Simulation summary

CuZrP2 (copper zirconium phosphide) in P4/nmm by DFT (r2SCAN) → formation energy per atom -0.9 eV/atom
Li2ZnGeSe4 in Pc by optB88-vdW (remark: doubtful: it includes the strain energy of another functional's geometry) → formation energy per atom -0.8 eV/atom
CaPbTe2 (calcium lead telluride) in P4/mmm by r²SCAN+SOC (remark: doubtful: it includes the strain energy of another functional's geometry) → formation energy per atom -1.2 eV/atom
HfPb2 intermetallic in Cmcm by MACE-MPA-0 (machine-learned potential) → formation energy per atom 0.1 eV/atom
Zr2NiP (zirconium nickel phosphide) in Amm2 by r²SCAN+rVV10 → formation energy per atom -1.1 eV/atom
CdHgS2 in I-42d by TPSS (remark: doubtful: it includes the strain energy of another functional's geometry) → formation energy per atom -0.3 eV/atom
Ir4PdPt3 in I4/mmm by DFT (PBEsol) → formation energy per atom 0.1 eV/atom
NaLiBF5 in C2/c by DFT (PBEsol) → formation energy per atom -2.9 eV/atom
HfTiMoPt in I4/mmm by AM05 → formation energy per atom -0.6 eV/atom
PbCoCu2O4 (lead cobalt copper oxide) in P4/mmm by DFT (r2SCAN) → formation energy per atom -0.8 eV/atom
Hf2TiZrN4 in P2/m by DFT (r2SCAN) → formation energy per atom -1.9 eV/atom
ScGaO3 (scandium gallium oxide) in Pcca by DFT (r2SCAN) → formation energy per atom -2.9 eV/atom
Cd2HgZnTe3S in Pmm2 by DFT (PBEsol) → formation energy per atom -0.4 eV/atom
Fe5Ir in C2/m by vdW-DF-C09 (remark: doubtful: it includes the strain energy of another functional's geometry) → formation energy per atom 0.0 eV/atom
NbWSe2Te2 in P3m1 by MS-PBEl (remark: doubtful: it includes the strain energy of another functional's geometry) → formation energy per atom -0.4 eV/atom
AgSnGaF6 (silver tin gallium fluoride) in P312 by LAK (remark: doubtful: it includes the strain energy of another functional's geometry) → formation energy per atom -2.5 eV/atom
Sr4PbO5 (strontium lead oxide) in I4 by DFT (r2SCAN) → formation energy per atom -2.6 eV/atom
KHBr2 in R-3m by hybrid DFT (HSE06) → formation energy per atom -1.1 eV/atom
RbSr2Ca3 in P4/mmm by PET-MAD-S 1.6 (machine-learned potential) → formation energy per atom 0.1 eV/atom
LaFe2Al intermetallic in R-3m by DFT (PBEsol) → formation energy per atom -0.1 eV/atom
MgPbSn4Se6 (magnesium lead tin selenide) in P2/m by DFT (PBEsol) → formation energy per atom -0.6 eV/atom
TaRuRhNi intermetallic in Pmmm by BEEF-vdW → formation energy per atom -0.4 eV/atom
Al4BiAsSb2 in R3m by mBEEF → formation energy per atom -0.3 eV/atom
Ti3Co2Ga3 intermetallic in P-62m by DFT (PBEsol) → formation energy per atom -0.5 eV/atom
Cd6Te5Se in Cm by DFT (r2SCAN) → formation energy per atom -0.6 eV/atom
TiP4 (titanium phosphide) in C2/m by rSCAN (remark: doubtful: it includes the strain energy of another functional's geometry) → formation energy per atom -0.5 eV/atom
TiZrTa2Ge2 (titanium zirconium tantalum germanide) in I4mm by hybrid DFT (HSE06) → formation energy per atom -0.6 eV/atom
Ni2AuZn intermetallic in Cmmm by DFT (r2SCAN) → formation energy per atom 0.0 eV/atom
BeCdGe2As4 in I-4 by DFT-LDA → formation energy per atom -0.1 eV/atom
Ti8Mo2NiPt in I4/mmm by OFR2 (remark: doubtful: it includes the strain energy of another functional's geometry) → formation energy per atom -0.3 eV/atom
Ag2AuTlTiS4 in P-42m by DFT (PBEsol) → formation energy per atom -0.5 eV/atom
BaSr3Al8 intermetallic in P3m1 by OFR2 → formation energy per atom -0.3 eV/atom